DFT results

Within DFT-r2SCAN, 6H hexagonal perovskite rubidium magnesium trichloride is found to have a r2SCAN band gap without spin-orbit coupling of 5.77 eV.

monoclinic F8 Si1 Sr2 (C2/m) was studied in r2SCAN shifted to the HSE06 gap, where its direct absorption onset at α = 1 μm⁻¹ equals 9.19 eV, its theoretical E$_{onset}$ − E$_g$ equals 0.26 eV, its direct absorption onset at α = 10 μm⁻¹ equals 10.88 eV, its direct-transition absorption coefficient α(589 nm) equals 0.00 per μm and its η$_{max}$ of an ideal 0.5 μm thick solar cell (direct transitions only) equals 0.0 %.

Within r2SCAN+U, monoclinic Co3 O16 P4 (P2$_1$/c) is found to have a shortest P–O distance of 1.50 Å and a shortest Co–O distance of 1.82 Å.

Within DFT-r2SCAN, Zr3Ag5 (P4/mmm) is found to have a hyperbolic spectral bandwidth Δ(ħω) of 0.00 eV and a mean imaginary part of the interband dielectric function from 800 to 2500 nm of 55.

Within DFT-r2SCAN, tetragonal Fe1 Ga1 Ir6 (P4/mmm) is found to have a net spin moment of 0.44 μ_B/atom.

monoclinic Cd2 Mg2 Se1 Te3 (C2) was studied in r2SCAN+rVV10 shifted to the HSE06 gap, where its theoretical E$_{onset}$ − E$_g$ equals 0.08 eV, its direct absorption onset at α = 10 μm⁻¹ equals 3.47 eV, its direct-transition absorption coefficient α(589 nm) equals 0.00 per μm and its η$_{max}$ of an ideal 0.5 μm thick solar cell (direct transitions only) equals 14.0 %.

triclinic C$_{11}$H$_{11}$N$_3$O$_7$ (P$\bar{1}$) was studied in r2SCAN+rVV10 shifted to the HSE06 gap, where its direct absorption onset at α = 1 μm⁻¹ equals 4.40 eV, its theoretical E$_{onset}$ − E$_g$ equals 0.53 eV, its direct absorption onset at α = 10 μm⁻¹ equals 4.83 eV, its direct-transition absorption coefficient α(589 nm) equals 0.00 per μm and its η$_{max}$ of an ideal 0.5 μm thick solar cell (direct transitions only) equals 0.0 %.

tetragonal Al1 Ir2 Si1 Sr2 (P4mm) was studied in DFT-r2SCAN, where its PDOS(E$_F$) of strontium 4d orbitals per eV per atom of Sr equals 0.63, its PDOS(E$_F$) of iridium 5d orbitals per eV per atom of Ir equals 0.23, its PDOS(E$_F$) of aluminum 3p orbitals per eV per atom of Al equals 0.33 and its PDOS(E$_F$) of silicon 3p orbitals per eV per atom of Si equals 0.29.

orthorhombic Al1 Ga1 Mg1 Sc1 (Pmmm) was studied in DFT-r2SCAN, where its EFG tensor eigenvalue V$_{zz}$ for Al equals -2.26 ×10²¹ V/m², its η of the EFG at Al equals 0.84, its size of the Al NMR quadrupolar coupling C$_Q$ equals 8.01 MHz and its maximum aluminum nuclear quadrupole resonance (NQR) frequency equals 2.18 MHz.

orthorhombic Au1 Eu1 In2 (Cmcm) was studied in DFT-r2SCAN, where its magnetic moment at the Eu site equals 6.85 μB.

LaCuNb2O7Cl (Pbam) was studied in DFT-r2SCAN, where its energy above the convex hull equals 30 meV per atom, its E$_{coh}$ equals 6.18 eV/atom and its mass density equals 5.02 g/cm3.

CoPd5 (R32) was studied in DFT-r2SCAN, where its atomic volume equals 14.6 A^3/atom.